Fe2Pd6Cu (Fmmm), (001) face, 11.6 Å slab by DFT (PBEsol) => work function 4.9 eV
BaCu2Ga5 (Immm), (010) face, 10.6 Å slab by DFT (PBEsol) => work function 4.0 eV
IrNi4, slab cut parallel to the (100) plane, ~8 Å slab cut parallel to {310} of the cubic parent structure, with Fe occupying the outermost Ni sites by DFT (PBEsol) => work function 4.6 eV
Ti2FeIn (P4/mmm), (110) surface, 8.2 Å film by DFT (LDA) => work function 4.6 eV
RuZn3, slab cut parallel to the (100) plane, ~7 Å thick, outermost Zn replaced by Cd by hybrid DFT (HSE06) (remark: doubtful) => work function 4.2 eV
Co2Pd6Ni (Fmmm), (100) face, 3.8 Å slab by DFT (PBEsol) => work function 5.0 eV
Sc4RuCo (I422), (100) face, 15.6 Å slab by hybrid DFT (HSE06) => work function 2.4 eV
Sn3Ge4C (P3m1), (11-20) face, 4.0 Å slab by HISS => work function 4.6 eV
Hf3PtAl3Ge2 (P-62m), (10-10) face, 11.7 Å slab by r²SCAN+SOC => work function 3.7 eV
ZrTaSi (I4/mmm), (001) face, 21.9 Å slab by DFT (PBEsol) => work function 3.2 eV
TiMnRhGe, slab cut parallel to the (110) plane, ~13 Å thick, outermost Ge replaced by Si by DFT (PBEsol) => work function 4.5 eV
LaPd2Ga (P6_3/mmc), (10-10) face, 3.8 Å slab by vdW-DF3-opt1 => work function 3.4 eV
Ta2Co3Sn, (10-10) film, about 13 Å thick (on the ordered crystal's own axes), with Ir for the outermost Co by DFT (r2SCAN) => work function 4.8 eV
PdNiSn2 (P-3m1), (10-10) face, 6.9 Å slab by hybrid DFT (HSE06) (remark: doubtful) => work function 4.2 eV
PdNi4, slab cut parallel to the (110) plane, thickness ≈ 8 Å, indexed as {210} in the underlying cubic cell by DFT (r2SCAN) => work function 4.4 eV
ThCd2 (P6/mmm), (11-20) face, 5.0 Å slab by BEEF-vdW => work function 4.1 eV